crystal	symmetry	case	method	remark	substitutional energy [eV]
trigonal vanadium ditelluride	P-3m1, No. 164	Zr-on-vanadium substitution, 1 out of 9	PET-OMat-S (machine-learned potential)	doubtful: it includes the strain energy of another functional's geometry	-1.54
trigonal Mo3S3Se2Te	P3m1, No. 156	Sb-on-Te substitution, 1 out of 4	r2SCAN+D3(BJ)-ATM	-	0.91
monoclinic Cd5STe4	Cm, No. 8	P-on-Te substitution (site 2 of 4), 1 out of 12	DFT-r2SCAN	-	1.63
Sc2Pt8As	P4/mmm	P substituting for As, 1 in 4	SevenNet-l3i5 (machine-learned potential)	-	-0.74
tetragonal Ti2CO	I41/amd, No. 141	N-on-C substitution, 1 out of 8	DFT-HSE06	-	-1.18
rocksalt tin monoselenide	Fm-3m, No. 225	N-on-Se substitution, 1 out of 16	WC	doubtful	2.31
tetragonal Cu2ZnGeTe4	I-42m, No. 121	Ta-on-Zn substitution, 1 out of 4	DFT (LDA)	doubtful: it includes the strain energy of another functional's geometry	1.98
L12-ordered CoPt3	-	Ga-on-Pt substitution, 1 out of 24	DFT-r2SCAN	-	-0.96
tetragonal Fe2Co3Ni3	P-4m2, No. 115	Cu-on-Fe substitution (next to 8 Co and 4 Ni), 1 out of 8	DFT-PBEsol	-	0.60
ZnGaNO	Pca21	P substituting for N, 1 in 8	r2SCAN+rVV10	-	1.80
hexagonal Mg3Pt3Al2	P63/mcm, No. 193	In-on-Mg substitution, 1 out of 12	DFT-PBEsol	-	0.23
tetragonal BaCu2O2	I41/amd, No. 141	Ni-on-Cu substitution, 1 out of 12	DFT-HSE06	doubtful: it includes the strain energy of another functional's geometry	-0.28